tetradymite-type Sb2Te2Se (R-3m), F on Se's site / DD-RSH-CAM (remark: further charges may be stable) / (0/+) CTL above the VBM: 0.21 eV / donor ionization energy (0/+): 0.00 eV
Ba3NF3 (P21/m), N vacancy / r2SCAN with HSE06 band edges (remark: further charges may be stable) / (2+/3+) CTL above the VBM: 0.04 eV / (2+/3+) CTL below the CBM: 2.23 eV / (+/2+) CTL above the VBM: 1.49 eV / (+/2+) CTL below the CBM: 0.78 eV